Ni1 Pt1 Rh1 Ti1 [Pmmm] / r2SCAN meta-GGA / Re(ε) at 633 nm: 13 / ε2 at 633 nm: 52
La3InC [Pm-3m] / r2SCAN meta-GGA / Re(ε) at 633 nm: -0.40 / ε2 at 633 nm: 20
Mo3 Rh5 [Cmmm] / r2SCAN meta-GGA / Re(ε) at 633 nm: -13 / ε2 at 633 nm: 45
BaRuGa2Al [P4/mmm] / r2SCAN meta-GGA / Re(ε) at 633 nm: 13 / ε2 at 633 nm: 13
Cu1 S4 Sb2 [Fd-3m] / r2SCAN meta-GGA / Re(ε) at 633 nm: 15 / ε2 at 633 nm: 5.2
Mg2Au2Zn [Immm] / r2SCAN meta-GGA / Re(ε) at 633 nm: -6.5 / ε2 at 633 nm: 15
Al1 Fe3 Y2 [P6₃/mmc] / r2SCAN meta-GGA / Re(ε) at 633 nm: 0.91 / ε2 at 633 nm: 20
Au5 Cu1 Zn6 [Immm] / r2SCAN meta-GGA / Re(ε) at 633 nm: -12 / ε2 at 633 nm: 10